Calculations on one Si atom replacing one C atom at the (0001)-plane stacking fault SF(4,1) in SiC (carborundum) (space group No. 186) (4H, Zhdanov notation read toward the Si face, charge state 0, relative to the same defect on the bulk cubic site) with HSE06 on r²SCAN geometries (VASP) (remark: not checked against measurements) yield a site energy at 0.3 Å from the fault center toward the anion face (cubic stacking) of 0.018 eV and a site energy ΔE in a cubic stacking environment, 2.2 Å from the centre of the planar defect towards the cation-terminated face of -0.004 eV.
With PBEsol on rescaled r²SCAN geometries (VASP), we obtain for As_P at the (111) CTB in GaP (gallium(III) phosphide) (space group No. 216) (rotational twin, q = 0, referenced to the corresponding bulk site) (remark: not checked against measurements) a site energy at 1.2 Å from the fault center toward the cation face (hexagonal stacking) of -0.008 eV and a site energy at 2.0 Å from the fault center toward the anion face (cubic stacking) of -0.001 eV.
With PBEsol on rescaled r²SCAN geometries (VASP), we obtain for Sb_Ga at the ISF on the (111) plane in GaAs (gallium(III) arsenide) (space group No. 216) (net charge 0, measured from its energy on the bulk site) (remark: not checked against measurements) a site energy at 0.4 Å from the fault center toward the cation face (hexagonal stacking) of -0.252 eV and an E_site (hexagonal stacking, 2.9 Å from the fault midplane toward the anion face) of -0.051 eV.
With PBEsol on rescaled r²SCAN geometries (VASP), we obtain for substitutional Ga on the Ge site at the (111) extrinsic stacking fault in Ge (germanium) (space group No. 227) (net charge -1, measured from its energy on the bulk site) (remark: not checked against measurements) a segregation energy in a cubic-stacked layer 1.2 Å from the fault centre of 0.019 eV, an E_site at d = 2.0 Å from the fault center (hexagonal layer) of 0.020 eV and an E_site at d = 4.5 Å from the fault center (hexagonal layer) of 0.015 eV.